{"formula": "β-Si3N4(0001) slab capped with 6.0 NH2/nm² and 6.0 NH/nm²", "case": "etch step (*N)2(*NH)SiCl + HF(g) → (*N)2(*NH)SiF + HCl(g) (HF replacing Cl), simulation box with 1.50 nm² in-plane area", "xc": "transition-state theory on r2SCAN+rVV10", "remark": "this method missed its lab check on barriers", "log10 of the rate of crossing the barrier in s⁻¹ (from the gas at 1 Torr, per free site, 25 °C)": -12.5, "log10 of the rate of crossing the barrier in s⁻¹ (from the gas at 1 Torr, per free site, 250 °C)": -5.7, "log10 of the rate of crossing the barrier in s⁻¹ (from the gas at 1 Torr, per free site, 600 °C)": -2.0, "log10 of the rate constant of crossing the barrier in s⁻¹ (from the adsorbed state, 25 °C)": -11.1, "log10 of the rate constant of crossing the barrier in s⁻¹ (from the adsorbed state, 250 °C)": -0.8, "log10 of the rate constant of crossing the barrier in s⁻¹ (from the adsorbed state, 600 °C)": 4.6}
{"formula": "Ge(111), with one H on each top Ge atom", "case": "etch step (*Ge)3GeF + HF(g) → (*Ge)2GeF2 + *GeH (HF breaking the Ge-Ge back bond), 1.25 nm² cell", "xc": "transition-state theory on RPBE//r2SCAN+rVV10", "remark": "r2SCAN+rVV10 missed its lab check on barriers", "log10 of the rate of crossing the barrier in s⁻¹ (from the gas at 1 Torr, per free site, 25 °C)": -28.5, "log10 of the rate of crossing the barrier in s⁻¹ (from the gas at 1 Torr, per free site, 250 °C)": -15.0, "log10 of the rate of crossing the barrier in s⁻¹ (from the gas at 1 Torr, per free site, 600 °C)": -7.7, "log10 of the rate constant of crossing the barrier in s⁻¹ (from the adsorbed state, 25 °C)": -21.2}
{"formula": "2×1-reconstructed silicon (001) surface passivated with chlorine", "case": "reaction BH3(g) + Cl* → BH2* + HCl(g) (exchange with a surface group; the two bonds swap partners) at a surface Ge atom next to Si, simulation box cross-sectional area: 2.36 nm2", "xc": "transition-state theory on HSE06-D3(BJ)//r2SCAN+rVV10 with a CCSD(T) cluster correction", "remark": "not checked against measurements", "log10 of the rate of crossing the barrier in s⁻¹ (from the gas at 1 Torr, per free site, 400 °C)": -11.1, "log10 of the rate of crossing the barrier in s⁻¹ (from the gas at 1 Torr, per free site, 600 °C)": -7.9, "log10 of the rate of crossing the barrier in s⁻¹ (from the gas at 1 Torr, per free site, 800 °C)": -5.8, "log10 of the rate of crossing the barrier in s⁻¹ (from the gas at 1 Torr, per free site, 1000 °C)": -4.4}
{"formula": "4H-SiC (0001) surface with the remaining sites H-covered", "case": "reaction SiCl2(g) + CH3* → CH2(SiHCl2)* (insertion in a surface bond) at a surface Si atom, H bonded to a neighbouring Si, A = 0.98 nm² per cell", "xc": "transition-state theory on RPBE//r2SCAN+rVV10", "remark": "not checked against measurements", "log10 of the rate of crossing the barrier in s⁻¹ (from the gas at 1 Torr, per free site, 1100 °C)": -6.1, "log10 of the rate of crossing the barrier in s⁻¹ (from the gas at 1 Torr, per free site, 1350 °C)": -4.8, "log10 of the rate of crossing the barrier in s⁻¹ (from the gas at 1 Torr, per free site, 1600 °C)": -3.8}